First-principles data

Pt5AgSe [P4/mmm] by GGA-PBEsol -> C33 220.0 GPa, C44 52.72 GPa, VRH Poisson's ratio 0.379, longitudinal wave speed cL in a polycrystal 3.951 km/s, polycrystalline shear wave velocity 1.747 km/s, elastic-constant Debye temperature TD 232.1 K
trigonal Ca₂YSe₃ [P-3m1], lattice fixed to that of Ca₂YS₃ by r²SCAN -> average nearest-neighbor distance 2.809 angstrom, ⟨dNN⟩ (Se site, 6-fold coordination) 2.812 angstrom
tetragonal V₂Ir₃Zn [P4/mmm] by optB88-vdW -> theoretical bandgap energy 0.00 eV
BaSi7P10 [P1], +0.8% biaxial strain in the (001) plane by PBE0 -> theoretical bandgap energy 2.07 eV
tetragonal MoRh₃Al₂ [P4/mmm] by HSE (remark: doubtful: the average over energy may be far from the value at the Fermi level itself, and can even change the other way) -> N(E) within ~0.2 eV of EF 0.188 states/eV per atom
orthorhombic Sc₁₀Sb₃As₅Te₂ [Amm2] by r²SCAN -> ΔHf -1.38 eV per atom
weberite-type La₃NbO₇ [Pnma] by HSE -> theoretical direct band gap 4.484 eV, orientationally averaged effective hole mass (harmonic average) 2.396 m0
LaAlP2O6 [R-3m], at 15 GPa by GGA-PBEsol -> effective mass of electrons 0.81 m0
tetragonal carbon dioxide (CO₂) [P4₂/mnm], initial symmetry P42/mnm by AFQMC -> energy of cohesion 5.692 eV per atom
Sc2PtPdGa2 [P-6m2] by SevenNet-l3i5 (machine-learned potential) -> lowest zone-center optical phonon frequency (negative if imaginary) -25.52 cm^-1
hexagonal Zr₆MnSn₂ [P-62m], under an applied pressure of 6 GPa by GGA-PBEsol -> N(E) within ~0.2 eV of EF 1.047 states/eV per atom
trigonal Sr₂SeI₂ [P-3m1], lattice fixed to that of Sr₂TeI₂ by rev-vdW-DF2 -> theoretical direct band gap 3.058 eV
Li7Cu [Fmmm] by r2SCAN+rVV10 -> cell volume per atom 17.5 Å³ per atom
rhombohedral W₄Cr₉ [R-3m], ε_biax = -0.8% in the (0001) plane by rVV10 -> N(E) within ~0.4 eV of EF 1.119 states/eV per atom
orthorhombic Mg₂Hg₃Se₄Te [Imm2] by GGA-PBEsol -> ΔHf -0.55 eV per atom
trigonal Co₅Ge [P-3m1], under an applied pressure of 5 GPa by r²SCAN -> theoretical bandgap energy 0.00 eV